DFT results

Q: What does vdW-DF3-opt2 give for Ge3 La5 (P6_3/mcm)?
A: The ΔE_f is -0.71 eV/atom.

Q: What does PBE give for orthorhombic LaInO3 (Pnma)?
A: The ΔE_f is -2.48 eV/atom.

Task: estimate the AM05 result for Cd1 Cs1 Se3 Tb1 (Cmcm).
Answer: ΔE_f -1.35 eV/atom

Q: What does HSE06+D3 give for Gd-211 (BaGd2CuO5)?
A: The ΔE_f is -2.86 eV/atom.

Q: What does MS2 give for B12 H10 O24 Zn1 (P2_1/c)?
A: The ΔE_f is -1.95 eV/atom.

Task: estimate the r²SCAN+D3 result for Cu2ZnSiS4 (Pmn21).
Answer: ΔE_f -0.67 eV/atom

Task: estimate the HSE06 result for iridarsenite (IrAs2).
Answer: ΔE_f -0.65 eV/atom

In the lab, TaFe2 (P63/mmc) shows a formation enthalpy of -57.8 kJ/mol.
Q: What does vdW-DF3-opt2 give for hexagonal Laves phase TaFe2?
A: The ΔE_f is -0.25 eV/atom.

Task: estimate the HSE06+D3 result for trigonal Li2ZrF6.
Answer: ΔE_f -3.59 eV/atom

Measurements on Ge3N4 (phase not stated) find a formation enthalpy of -65.27 kJ/mol (298 K).
Q: What does B3LYP give for cubic spinel Ge3N4?
A: The ΔE_f is 0.24 eV/atom.

Q: What does revPBE+D3 give for perovskite YTiO3 (Pnma)?
A: The ΔE_f is -3.20 eV/atom.

Task: estimate the PBE+D3 result for pyrite-type RhSe2.
Answer: ΔE_f -0.45 eV/atom

Task: estimate the PBEsol result for cubic Zr3N4.
Answer: ΔE_f -1.68 eV/atom

Task: estimate the rev-vdW-DF2 result for Cd1 I6 Tl4 (P4/mnc).
Answer: ΔE_f -0.64 eV/atom

Q: What does PBEsol give for ordered In0.5Al0.5P (I-42d)?
A: The ΔE_f is -0.39 eV/atom.

Task: estimate the B3LYP result for cubic CsPbCl3 (Pm-3m).
Answer: ΔE_f -1.70 eV/atom

Task: estimate the vdW-DF2 result for CeCo3B2 (P6/mmm).
Answer: ΔE_f -0.37 eV/atom

Task: estimate the LAK result for Ba1 Mn2 P2 (I4/mmm).
Answer: ΔE_f -1.00 eV/atom

Q: What does HSE06 give for defect chalcopyrite ZnGa2Se4 (I-4)?
A: The ΔE_f is -0.78 eV/atom.

Experimentally, PbF2 (Fm-3m) has a formation enthalpy of -161.6 kcal/mol (β, 298 K).
Task: estimate the OFR2 result for PbF2 (Fm-3m).
Answer: ΔE_f -2.33 eV/atom

Q: What does r²SCAN0 give for Ga4 Ge1 Pb4 S12 (P-42_1c)?
A: The ΔE_f is -0.78 eV/atom.

Q: What does r2SCAN give for half-Heusler HfPdSn (F-43m)?
A: The ΔE_f is -0.78 eV/atom.

Q: What does revPBE give for K2Mo3O10 (C2/c) (remark: it relaxed far from the starting structure)?
A: The ΔE_f is -1.99 eV/atom.

Experiment gives Ag2 O4 W1 (phase not stated) a formation enthalpy of -221.2 kcal/mol (298 K).
Task: estimate the vdW-DF-cx result for Ag2 O4 W1 (Pnn2).
Answer: ΔE_f -1.28 eV/atom